wurtzite AlN [P63mc], C on N's site next to Mg on Al's site, charge 0, spin 1, about Cs symmetry, nucleus: N with 4 Al at 1.88 to 1.90 Å, 2.97 Å from the atom with the most spin, mean of 2 alike by hybrid DFT (HSE06) (remark: the ground state is unsure) → ¹⁴N Fermi contact hyperfine constant 3.37 MHz, nitrogen-14 anisotropic hyperfine parameter (A∥ − a)/2 1.83 MHz, Voronoi atomic spin population ρ 0.063 electrons, local s-channel spin population (PAW-sphere projection) 0.003 electrons, PAW-sphere p spin population of the atom 0.045 electrons